Simulation summary

Calculations on CsKSb2O4 in C2 with SevenNet-l3i5+D3(BJ) (machine-learned potential) (remark: doubtful: it relaxed to a cell whose proportions differ from the given one's by over 8%) yield a transverse speed of sound in a polycrystal of 1.502 km/s and an elastic Debye temperature of 178.2 K.

With PBEsol, we obtain for CaLi2SiSTe3 in Cm a transverse speed of sound in a polycrystal of 1.848 km/s and an elastic Debye temperature of 208.7 K.

Calculations on InAl3P2Sb2 in P-4m2 with PBEsol yield a transverse speed of sound in a polycrystal of 2.850 km/s and an elastic Debye temperature of 320.0 K.

With SevenNet-0 (machine-learned potential), we obtain for Y10ZnIn in I4/mmm a transverse speed of sound in a polycrystal of 1.065 km/s and an elastic Debye temperature of 115.8 K.

With PET-MAD-S 1.6 (machine-learned potential), we obtain for Ca4PoTe3 in Pm-3m a transverse speed of sound in a polycrystal of 2.350 km/s and an elastic Debye temperature of 241.4 K.

With SevenNet-l3i5 (machine-learned potential), we obtain for YLuRu4Ge2Si2 in Amm2 a transverse speed of sound in a polycrystal of 2.300 km/s and an elastic Debye temperature of 298.9 K.

With PBEsol, we obtain for ZnC4H4Se2S2 in C2 a transverse speed of sound in a polycrystal of 1.856 km/s and an elastic Debye temperature of 238.0 K.

Calculations on CuGaSeS in Cc with r2SCAN yield a transverse speed of sound in a polycrystal of 2.660 km/s and an elastic Debye temperature of 325.1 K.

Calculations on LuY2N3 in Imm2 with PBEsol yield a transverse speed of sound in a polycrystal of 2.322 km/s and an elastic Debye temperature of 301.4 K.

With LDA, we obtain for BaSr2SnO in P4/mmm a transverse speed of sound in a polycrystal of 2.542 km/s and an elastic Debye temperature of 278.7 K.

With PET-MAD-S 1.6 (machine-learned potential), we obtain for BaSr2Pb3Se4S2 in C2 a transverse speed of sound in a polycrystal of 2.144 km/s and an elastic Debye temperature of 227.6 K.

With MACE-MPA-0 (machine-learned potential), we obtain for Nb4CoIr3 in I4/mmm a transverse speed of sound in a polycrystal of 2.502 km/s and an elastic Debye temperature of 333.7 K.

Calculations on Cd3SeSTe in C2221 with Stillinger-Weber (force field) yield a transverse speed of sound in a polycrystal of 2.234 km/s and an elastic Debye temperature of 241.8 K.

Calculations on Ag4Hg2Si2Te5Se3 in P1 with MACE-MPA-0 (machine-learned potential) yield a transverse speed of sound in a polycrystal of 1.364 km/s and an elastic Debye temperature of 146.4 K.

With GFN1-xTB (tight binding), we obtain for Cu2HgBrCl2I in P1 a transverse speed of sound in a polycrystal of 1.282 km/s and an elastic Debye temperature of 139.9 K.

With HSE12s, we obtain for Cs2LiIrCl6 in Fm-3m a transverse speed of sound in a polycrystal of 1.429 km/s and an elastic Debye temperature of 160.8 K.

With PET-OMAD-S (machine-learned potential), we obtain for Mg2SnGeO6 in R3 a transverse speed of sound in a polycrystal of 4.073 km/s and an elastic Debye temperature of 615.2 K.

With PBEsol+D3(BJ)-ATM, we obtain for CdMg3S3Se in Pmm2 a transverse speed of sound in a polycrystal of 2.245 km/s and an elastic Debye temperature of 263.9 K.

Calculations on BaSr3Ag4Se6 in Cm with SevenNet-0 (machine-learned potential) yield a transverse speed of sound in a polycrystal of 1.598 km/s and an elastic Debye temperature of 177.8 K.

Calculations on Cu2InAlS3Se in P1 with PBEsol yield a transverse speed of sound in a polycrystal of 2.526 km/s and an elastic Debye temperature of 310.3 K.

Calculations on Cd3ZnTe2S2 in Pmm2 with MACE-MPA-0 (machine-learned potential) yield a transverse speed of sound in a polycrystal of 1.761 km/s and an elastic Debye temperature of 190.9 K.

Calculations on Ca2AsP7 in P1 with r2SCAN yield a transverse speed of sound in a polycrystal of 3.083 km/s and an elastic Debye temperature of 356.8 K.

With PET-OMat-S (machine-learned potential), we obtain for Ir10NiAg in I4/mmm a transverse speed of sound in a polycrystal of 2.755 km/s and an elastic Debye temperature of 374.4 K.

Calculations on GaAlS2Se in Cm with SG4 yield a transverse speed of sound in a polycrystal of 2.453 km/s and an elastic Debye temperature of 287.2 K.

With EAM (force field), we obtain for Fe3CoNi in Cmcm (remark: doubtful: it relaxed to a cell whose proportions differ from the given one's by over 8%) a transverse speed of sound in a polycrystal of 2.696 km/s and an elastic Debye temperature of 399.1 K.

With PET-MAD-S 1.6 (machine-learned potential), we obtain for AlGa3Te4 in Pm-3m a transverse speed of sound in a polycrystal of 2.267 km/s and an elastic Debye temperature of 256.7 K.

With PET-OMAD-S (machine-learned potential), we obtain for Ag2Al2Se3S in C2 a transverse speed of sound in a polycrystal of 1.798 km/s and an elastic Debye temperature of 210.7 K.

With PBEsol, we obtain for Pd5Ni in P4/mmm a transverse speed of sound in a polycrystal of 2.386 km/s and an elastic Debye temperature of 332.1 K.

Calculations on germanium-III with PET-OMAD-S (machine-learned potential) yield a transverse speed of sound in a polycrystal of 2.429 km/s and an elastic Debye temperature of 294.2 K. Experimentally, Ge (Fd-3m) has a transverse speed of sound of 3.1 km/s (293 K). Experimentally, Ge (phase not stated) has a Debye temperature of 354 K (80 K, calorimetric).

With HISS, we obtain for BaCaSi4 in C222_1 a transverse speed of sound in a polycrystal of 3.284 km/s and an elastic Debye temperature of 381.0 K.

With PET-MAD-S 1.6 (machine-learned potential), we obtain for CsNaMg2AsP in Imm2 a transverse speed of sound in a polycrystal of 2.114 km/s and an elastic Debye temperature of 230.5 K.

Calculations on Ta3MoW2B6 in C2 with PET-OMat-S (machine-learned potential) yield a transverse speed of sound in a polycrystal of 3.754 km/s and an elastic Debye temperature of 558.8 K.